Computed values

We ran PBEsol ΔSCF on r2SCAN+rVV10 geometries on a Cl atom (in ClH2Si; bonded to Si; accepting 2 H bonds from O) of reacted SiH2Cl2 (split into ClH2Si (on O) and Cl (with no bond to the surface)) on AlN(0001) slab with a mixed top termination of 75% Al–OH and 25% Al–H2O (adsorbate coverage of 1.00 per nm²) (remark: not checked against measurements; the slab has an unscreened polarization field; the surface is metastable, as it has a lower form; other products may be lower) and found that its core-level Cl 2p3/2 binding-energy shift (relative to Cl bonded to Si in gaseous SiH2Cl2) is -2.11 eV.
When the W_Ru-O_i pair in ruthenium (P6_3/mmc, No. 194) (pair at 1.90 Å in a cell of 96 lattice sites, no bridging host atoms, 3 Ru in the first shell of O) is calculated with r²SCAN (remark: not checked against measurements; the interaction reaches far, so further shells and periodic images may matter), the binding energy (positive if they attract) is 0.220 eV.
We ran r2SCAN molecular dynamics on the recoil ejection of In from the surface of reconstructed amorphous InGaZnO4 with OH (kick along the outward normal to the In atom, which has 6 In-O bonds to the surface and lies 2.19 Å below the highest atom, 1.16 nm² cell at 0 K, one trajectory after a recoil of 10.3 eV, the departing fragment being the kicked atoms with any ligands that hung on them, less any that have broken away) (remark: may be off, as the trajectory didn't conserve energy well; a learned potential made the glass) and found that its force pulling the departing fragment back (at 13.3 fs) is 3.90 eV/Å, its force pulling the departing fragment back (at 26.8 fs) is 3.82 eV/Å, its force pulling the departing fragment back (at 41.8 fs) is 3.58 eV/Å, its force pulling the departing fragment back (at 59.8 fs) is 3.61 eV/Å, its force pulling the departing fragment back (at 83.8 fs) is 2.01 eV/Å and its force pulling the departing fragment back (at 116.8 fs) is 2.72 eV/Å.
We ran r2SCAN+rVV10 on one NO molecule in amorphous As2Se3 (at one cell's lowest site, centred 2.7 Å from the nearest atom of the undisturbed glass, closest contact N to Se 2.91 Å, at rest) (remark: a learned potential made the glass; the search can miss sites where the gas takes an electron or reacts) and found that its harmonic wavenumber of the guest with the glass held still (highest mode) is 1840 cm-1, its harmonic wavenumber of the guest with the glass held still (2nd highest mode) is 210 cm-1, its harmonic wavenumber of the guest with the glass held still (3rd highest mode) is 110 cm-1, its harmonic wavenumber of the guest with the glass held still (4th highest mode) is 90 cm-1, its harmonic wavenumber of the guest with the glass held still (5th highest mode) is 90 cm-1 and its harmonic wavenumber of the guest with the glass held still (6th highest mode) is 60 cm-1.
We ran DD-PBE0 on HSE06 geometries on Bi on Si's site next to Pt on Si's site in diamond cubic Si (Fd-3m) (charge 0, spin 1/2, about Cs symmetry) (remark: the ground state is unsure) and found that its net spin on all the Bi atoms is 0.13 electrons, its net spin on all the Pt atoms is 0.23 electrons and its net spin on all the Si atoms is 0.65 electrons.
We ran r2SCAN+rVV10 with HSE06 band edges on a Cu_i center in BiSbTe3 (P2/m, No. 10) (ordered alloy, at the chemical-potential limit that minimizes the defect formation energy, μ_Cu = 0 eV referenced to the element) (remark: an unsure finite-size correction; a lower state may be missing; not checked against measurements) and found that its formation energy with Fermi level at valence band top (charge +1) is 0.25 eV and its formation energy with Fermi level in mid gap is 0.55 eV.
We ran r2SCAN+rVV10 on the reaction 2 N(surface) + 3 H2O(g) → 3 O(surface) + 2 NH3(g) on rearranged clean β-Si3N4(0001) after replacing 2 N with 3 O at a density of 1.3 per nm² (1.50 nm² supercell) (remark: not checked against measurements; a rebuilt layer, which a real surface needn't reach; its edge-sharing tetrahedra may be unusually reactive) and found that its mean reaction energy (from zero up to this coverage) is -6.10 eV and its mean reaction energy (from 0.7 per nm² up to this coverage) is -7.02 eV.
We ran transition-state theory on RPBE with r2SCAN+rVV10's prefactor on Ga/Mo(110) (single adatom) (remark: the same calculation in r2SCAN+rVV10 missed its lab check on barriers) and found that its rate per path of hopping in the easiest direction (25 °C) is 1.4e+06 s⁻¹, its rate per path of hopping in the easiest direction (100 °C) is 2.6e+07 s⁻¹, its rate per path of hopping in the easiest direction (250 °C) is 7.1e+08 s⁻¹ and its rate per path of hopping in the easiest direction (400 °C) is 4.5e+09 s⁻¹.